Formula & Symmetry & System & Method & Remark & ²⁹Si principal hyperfine coupling constant (smallest in magnitude) [MHz] & Middle principal silicon-29 HFC value by magnitude [MHz] & Largest-magnitude principal value of the ²⁹Si hyperfine tensor [MHz] \\
\hline
diamond cubic Si & Fd$\bar{3}$m & $\mathrm{N_{Si}}$-$\mathrm{Al_{Si}}$ pair, charge -1, spin 1/2, about Cs symmetry, nucleus: Si with 4 Si at 2.35 to 2.36 Å, 3.75 Å from the atom with the most spin, mean of 2 alike & HSE06 hybrid DFT & the isotropic part lacks core polarization & -31.4 & -32.9 & -43.9 \\